Crystal; Case; Functional; Remark; Result
reaction Mo(C6H6)2* + O* → Mo(C6H6)* + cyclo[CH(O)CHCHCHCHCH]* on Mo(111); -; harmonic transition-state theory on RPBE//rev-vdW-DF2; "the path may rise further; only an estimate, as no saddle converged"; "log10 of the forward rate coefficient in s⁻¹ per surface site at 200 °C, for unit coverages of the reactants 4.7; log10 of the forward rate coefficient in s⁻¹ per surface site at 300 °C, for unit coverages of the reactants 6.0; log10 of the forward rate coefficient in s⁻¹ per surface site at 400 °C, for unit coverages of the reactants 7.0; base-10 logarithm of the per-site reverse rate constant in s⁻¹ at 300 °C and unit coverages -15.5"
CH₃CH* + O* → CH₂CH* + OH* step on the (100) surface of Rh; -; harmonic transition-state theory on RPBE//rev-vdW-DF2; a lower path, on which other bonds change too, may exist; "log10 of the forward rate coefficient in s⁻¹ per surface site at 200 °C, for unit coverages of the reactants 1.5; log10 of the forward rate coefficient in s⁻¹ per surface site at 300 °C, for unit coverages of the reactants 3.4; log10 of the forward rate coefficient in s⁻¹ per surface site at 400 °C, for unit coverages of the reactants 4.7; base-10 logarithm of the per-site reverse rate constant in s⁻¹ at 300 °C and unit coverages 2.1"
the reaction CF3CO* → CCF3* + O* on Ir(111) precovered with 5.8 O per nm²; 1.03 nm² cell; harmonic transition-state theory on optB88-vdW//rev-vdW-DF2; "the same calculation in rev-vdW-DF2 missed its lab check on clean surfaces' barriers; the barrier may be too high, as the path starts above the reactants' lowest state"; "log₁₀ of the forward rate constant kf (s⁻¹) at 200 °C -7.5; log₁₀ of the forward rate constant kf (s⁻¹) at 300 °C -3.9; log₁₀ of the forward rate constant kf (s⁻¹) at 400 °C -1.4; base-10 logarithm of the per-site reverse rate constant in s⁻¹ at 300 °C and unit coverages -1.6"
decomposition of adsorbed CHCHCCHC to adsorbed CHCHCCH and adsorbed atomic carbon on Al-terminated NiAl(100); -; harmonic transition-state theory on optB88-vdW//rev-vdW-DF2; the same calculation in rev-vdW-DF2 missed its lab check on barriers; "log₁₀ of the forward rate constant kf (s⁻¹) at 200 °C 0.6; log₁₀ of the forward rate constant kf (s⁻¹) at 300 °C 2.7; log₁₀ of the forward rate constant kf (s⁻¹) at 400 °C 4.2; base-10 logarithm of the per-site reverse rate constant in s⁻¹ at 300 °C and unit coverages -2.1"